a shorted capacitor of polar (Pca21) Hf0.5Zr0.5O2 (001) on Ti-ended TiN(111) and under Au(111), 8 cation planes thick, ordered alloy, rock-salt TiN and fcc Au strained to fit the film, abrupt single-domain model, polarization counted from cubic fluorite, polarized toward the top interface, planes counted from the interface that the polarization points away from by r²SCAN+rVV10 (remark: not checked against measurements; an electrode reconstructed) -> layer-resolved out-of-plane cation–anion polar shift (cation layer 2) 0.36 angstrom, layer-resolved out-of-plane cation–anion polar shift (cation layer 3) 0.38 angstrom, layer-resolved out-of-plane cation–anion polar shift (cation layer 4) 0.38 angstrom, layer-resolved out-of-plane cation–anion polar shift (cation layer 5) 0.39 angstrom, layer-resolved out-of-plane cation–anion polar shift (cation layer 6) 0.40 angstrom, layer-resolved out-of-plane cation–anion polar shift (cation layer 7) 0.42 angstrom
gas-phase dissociative ionization e⁻ + Ti(CH2tBu)Cl3 → TiCl3 + CH2tBu⁺ (rearranged) + 2 e⁻ by B2GP-PLYP-D3(BJ)//ωB97X-D3(BJ) (remark: not checked against measurements) -> thermodynamic threshold energy at 0 K 8.77 eV
As₂Se₃ (amorphous), one CO2 molecule, transition state at a single cell's bottleneck: centre to nearest atom of the empty glass 1.62 Å, shortest guest–glass separation O···Se 3.04 Å by r²SCAN+rVV10 (remark: a learned potential made the glass) -> harmonic vibrational frequency of the guest's 7th highest mode with the glass atoms frozen 90 cm⁻¹, harmonic vibrational frequency of the guest's 8th highest mode with the glass atoms frozen 70 cm⁻¹
diamond-cubic Ge (Fd-3m), Bi on Ge's site next to C on Ge's site, at the measured lattice, charge +1, atom: C with 3 Ge at 2.08 Å and 1 Bi at 2.39 Å, part of the defect by r²SCAN ΔSCF (remark: such values missed their lab check; one k-point can split like atoms by about 0.3 eV; less sure, as charge may have moved towards the hole) -> C 1s core-level binding energy shift relative to substitutional C on the Ge site in charge state 0 0.19 eV, core-hole screening contribution to the C 1s binding-energy shift with respect to substitutional C_Ge with charge 0 -0.12 eV